Simulation summary

Q: What does DFT (PBEsol) give for an antimony atom occupying a sulfur lattice site (site 6 of 10) in a sheet of Nb2ZrHf2S10 (with 5% antimony)?
A: The density of states within about 0.4 eV of the Fermi energy is 0.304 states/eV per atom.